Computed values

r2SCAN meta-GGA predicts that Y5S7 (space group C2/m) has a second-order elastic constant C44 of 25.9 GPa, a second-order elastic constant C55 of 41.0 GPa, a second-order elastic constant C66 of 57.1 GPa, a second-order elastic constant C15 of -6.2 GPa, a second-order elastic constant C25 of -1.8 GPa and a second-order elastic constant C35 of 0.9 GPa.

r2SCAN meta-GGA predicts that GaInLa (space group P3m1) has a modulus of elasticity in shear of 44.1 GPa, a Young's modulus E of 106 GPa, a Poisson's ratio ν of 0.21, a mass per unit volume of 6.64 g/cm3, a bulk modulus of 58.6 GPa and an elastic anisotropy (universal index) of 0.45.